DFT results

- amorphous In-Zn oxide (In:Zn = 1:1), O atom (bonded to 1 In and 3 Zn; 2.69 Å from the defect) at an O vacancy with one H 2.0 Å away (charge -1; as H on metal; the missing O was bonded to 3 In and 1 Zn; the metals nearest to the vacant site are Zn at 1.5 Å, In at 2.0 Å, In at 2.3 Å, In at 2.8 Å and In at 3.0 Å): r²SCAN (remark: such values missed their lab check; a learned potential made the glass; it may ionize in a larger cell; metals trap two of the electrons, and in HSE06 such forms are almost never as stable as charge +1) ¹⁷O C_Q -0.96 MHz, electric field gradient asymmetry parameter 0.33
- amorphous In-Ga-Zn oxide (In:Ga:Zn = 1:3:2), O atom (bonded to 1 In, 1 Ga and 2 Zn; 3.88 Å from the defect) at interstitial H (charge -1; as a hydroxyl; nearest metals Zn at 2.3 Å, Zn at 2.4 Å, Ga at 2.6 Å, In at 2.6 Å and In at 3.0 Å): LAK on r2SCAN geometries (remark: such values missed their lab check; a learned potential made the glass; metals trap two of the electrons, and in HSE06 such forms are almost never as stable as charge +1) ¹⁷O C_Q 2.12 MHz